Computed values

## LuY2H4 (lutetium yttrium hydride) (R-3m)
r2SCAN meta-GGA results
E_form: -0.7 eV atom⁻¹

## intermetallic Na3AuPb4 (Pmmn)
r²SCAN+rVV10 results
E_form: -0.2 eV atom⁻¹

## rubidium hexafluoromanganate(IV) (Rb2MnF6) (P63mc)
r²SCAN+U results
E_form: -2.9 eV atom⁻¹

## CsLaO2 (cesium lanthanum oxide) (P63/mmc)
r2SCAN meta-GGA results
E_form: -2.8 eV atom⁻¹

## Hg3CrO6 (mercury chromium oxide) (P-1), no spin
r²SCAN+rVV10 results
E_form: -1.0 eV atom⁻¹

## TlY2Cl7 (R-3)
HSE06 hybrid DFT results
E_form: -2.2 eV atom⁻¹

## Na2CuPO4 (Pc)
r2SCAN meta-GGA results
E_form: -2.0 eV atom⁻¹

## LiSrSb (lithium strontium antimonide) (Pnma)
r2SCAN meta-GGA results
E_form: -1.1 eV atom⁻¹

## CuGaF6 (copper gallium fluoride) (R-3)
r2SCAN meta-GGA results
E_form: -2.3 eV atom⁻¹

## intermetallic VCoGa8 (Pm-3m)
r2SCAN meta-GGA results
E_form: -0.2 eV atom⁻¹

## lutetium oxyfluoride (LuOF) (R-3m)
HSE06+D3 results
E_form: -3.9 eV atom⁻¹

## intermetallic Sc2Ir (I4/mcm)
r2SCAN meta-GGA results
E_form: -0.8 eV atom⁻¹

## KSnAs (P63mc)
optB86b-vdW results
E_form: -0.4 eV atom⁻¹

## BaMg2P2 (barium magnesium phosphide) (P-3m1)
r²SCAN+rVV10 results
E_form: -1.1 eV atom⁻¹

## lead bismuth oxyiodide (PbBiO2I) (Cmcm)
DFT (PBE) results
E_form: -1.1 eV atom⁻¹

## stannane (SnH4) (I4/mmm)
rev-vdW-DF2 results
E_form: 0.4 eV atom⁻¹

## KYCo2O6 (P4/mmm)
r2SCAN meta-GGA results
E_form: -1.8 eV atom⁻¹

## Y2Be2O5 (yttrium beryllium oxide) (C2/c)
r2SCAN meta-GGA results
E_form: -3.4 eV atom⁻¹

## RbAgS (Pnma)
r²SCAN+rVV10 results
E_form: -0.8 eV atom⁻¹

## RbKMnCl5 (Pmmm)
r²SCAN+U results
E_form: -1.8 eV atom⁻¹

## nickel cobaltite (NiCo2O4) (P21/m)
r²SCAN+U results
E_form: -1.1 eV atom⁻¹

## SrLuCuSe3 (strontium lutetium copper selenide) (Cmcm)
r²SCAN+rVV10 results
E_form: -1.8 eV atom⁻¹

## TlAgSe (thallium silver selenide) (P213)
r²SCAN+rVV10 results
E_form: -0.2 eV atom⁻¹
lab value: TlAgSe (phase not stated): formation enthalpy = -74.3 kJ/mol, or -0.257 eV/atom (298 K, EMF)

## intermetallic LiSc2AlSn2 (Immm)
r2SCAN meta-GGA results
E_form: -0.5 eV atom⁻¹